First-principles data

Compound  Case  Functional  Remark  Incident He ion energy Ei at which T_max reaches the recoil threshold [eV]  Incident Ne ion energy Ei at which T_max reaches the recoil threshold [eV]  Incident Ar ion energy Ei at which T_max reaches the recoil threshold [eV]  Incident Kr ion energy Ei at which T_max reaches the recoil threshold [eV]  Incident Xe ion energy Ei at which T_max reaches the recoil threshold [eV]  Knock-on threshold (incident electron energy) [keV]
reconstructed, initially unterminated m-HfO2(001) with 2 Br substituting for each O (2.8 per nm²)  recoil ejection of Br from the surface, PKA: outermost Br with 1 Br–Hf bond to the surface, direction: outward normal, cell: 1.06 nm², temperature: 0 K  r2SCAN molecular dynamics  not checked against measurements; the fragment may still share charge with the slab where its flight was stopped; from the kinematics of one elastic head-on hit from behind, so not a sputtering threshold  30.7  8.66  6.28  5.58  5.93  174